Computed values

RPBE//rev-vdW-DF2 run on Ru(cyclo[C(CHCH3)CHCHCHCHCH])(CH2CHCHCH2)/Ru(10-11) (remark: the same calculation in rev-vdW-DF2 missed its lab check; a bond is so stretched that an adsorbate may be little more than its pieces) finished: formation energy (against Ru(s), CH4(g) and H2(g)) = 12.79 eV
hybrid DFT (HSE06) run on O interstitial in low-density amorphous InGaZnO4 (5.53 g/cm³), site with a peroxide configuration at q = 0, O–Zn and O–In bonds of 2.09 and 2.12 Å on one O and 2.14 and 2.15 Å on the other, respectively, EF at the CBM, referenced to ½O2 (remark: a learned potential made the glass; not checked against measurements, and a related check on crystals missed; one site in one model) finished: formation energy (charge 0) = 0.90 eV, formation energy (charge -2) = -1.95 eV
DFT (r2SCAN) run on an O vacancy in amorphous Ga-Zn oxide (Ga:Zn = 1:2), mean over sites, Fermi level at the conduction band minimum, against ½O2 (remark: a learned potential made the glass; not checked against measurements) finished: formation energy (charge +2) = 3.82 eV, formation energy (charge 0) = 3.82 eV
r2SCAN+rVV10//rev-vdW-DF2 run on CH2N(CH2)CHC(CH2)O adsorbed on Cu(111) (remark: the same calculation in rev-vdW-DF2 missed its lab check) finished: formation energy (against CH4(g), H2O(g), NH3(g) and H2(g)) = 7.38 eV
optB88-vdW//rev-vdW-DF2 run on P* on Co/Si-terminated CoSi2(110) (remark: the same calculation in rev-vdW-DF2 missed its lab check) finished: formation energy (against PH3(g) and H2(g)) = -1.03 eV
r2SCAN+rVV10//rev-vdW-DF2 run on NCCN adsorbed on Rh(111) (remark: the same calculation in rev-vdW-DF2 missed its lab check; the slab's lower magnetic state isn't used) finished: formation energy (against NH3(g), CH4(g) and H2(g)) = 5.58 eV
HISS run on F_i defect in amorphous In-Zn oxide, cation ratio In:Zn = 1:3, fluoride site at q = -1, F–Zn bond lengths 2.06 and 2.10 Å, Fermi level at the CBM, referenced to ½F2 (remark: a learned potential made the glass; not checked against measurements; one site in one model) finished: formation energy (charge -1) = -3.12 eV
RPBE//rev-vdW-DF2 run on Mo(cyclo[C(CHCH3)CHCHCHCH]) adsorbed on Mo(110) (remark: the same calculation in rev-vdW-DF2 missed its lab check) finished: formation energy (against Mo(s), CH4(g) and H2(g)) = 8.41 eV
rev-vdW-DF2 run on Ir(111) surface with adsorbed Ir(acac)2, acac: acetylacetonate (remark: this method missed its lab check) finished: formation energy (against Ir(s), CH4(g), H2O(g) and H2(g)) = 9.86 eV
DFT (r2SCAN) run on O_i defect in amorphous In-Ga oxide, cation ratio In:Ga = 2:1, site of a peroxide dumbbell at defect charge 0, one O lying 1.98 Å from Ga and 2.26 Å from In, its partner 2.22 and 2.24 Å from two In atoms, Fermi level at EC, half of one O2 molecule as reference (remark: a learned potential made the glass; not checked against measurements, and a related check on crystals missed; a single hole may be bound too weakly; one site in one model) finished: formation energy (charge -1) = 0.38 eV
HISS run on near-interface oxygen vacancy in a-SiO2/a-InGaZnO4, structural model 2, with the Fermi level at the a-InGaZnO4 VBM and O2 molecules as reference state, 0.5 Å into a-InGaZnO4 from interface 1, bonds to 1 indium, 1 silicon and 1 zinc (remark: one site in one model; includes a wider rearrangement of the stack; not converged with the cell's size; not checked against measurements) finished: formation energy (charge +1) = 1.94 eV, formation energy (charge 0) = 5.04 eV
rev-vdW-DF2 run on CH3CCCCH2 adsorption on Ru/Si-terminated CsCl-type RuSi(110) (remark: this method missed its lab check) finished: formation energy (against CH4(g) and H2(g)) = 6.11 eV
rev-vdW-DF2 run on Ni/Si-terminated NiSi(111) with adsorbed SiCl2N(CH3)2 (remark: this method missed its lab check) finished: formation energy (against CH4(g), NH3(g), SiH4(g), HCl(g) and H2(g)) = -2.03 eV
RPBE//rev-vdW-DF2 run on MoO2(HCl)N* on the Mo/N-terminated β-Mo2N(001) surface (remark: the same calculation in rev-vdW-DF2 missed its lab check; some starts fell apart, so it may be short-lived) finished: formation energy (against Mo(s), HCl(g), NH3(g), H2O(g) and H2(g)) = -1.01 eV
optB88-vdW//rev-vdW-DF2 run on C2H5 adsorbed on Al/Ni-terminated NiAl(110) (remark: the same calculation in rev-vdW-DF2 missed its lab check) finished: formation energy (against CH4(g) and H2(g)) = 1.41 eV
rev-vdW-DF2 run on CH2OH adsorbate on Al-terminated γ-TiAl (110) (remark: this method missed its lab check) finished: formation energy (against CH4(g), H2O(g) and H2(g)) = 1.09 eV
RPBE//rev-vdW-DF2 run on CH3CHCHC/RuAl(100) (Al-terminated) (remark: the same calculation in rev-vdW-DF2 missed its lab check) finished: formation energy (against CH4(g) and H2(g)) = 5.34 eV
RPBE//rev-vdW-DF2 run on Al(acac)I adsorbed on Al-terminated θ-CuAl2(001), acac: acetylacetonate (remark: the same calculation in rev-vdW-DF2 missed its lab check; the surface itself rearranges) finished: formation energy (against Al(s), CH4(g), H2O(g), HI(g) and H2(g)) = 3.16 eV